First-principles data

At the RPBE//r2SCAN+rVV10 level, gaseous GaFCl2 (remark: only r2SCAN+rVV10 has a lab check's verdict) shows a dimerisation energy (per dimer, negative if bound) of -1.02 eV.
At the RPBE//r2SCAN+rVV10 level, gaseous AlBr3 (remark: only r2SCAN+rVV10 has a lab check's verdict) shows a dimerisation energy (per dimer, negative if bound) of -0.78 eV.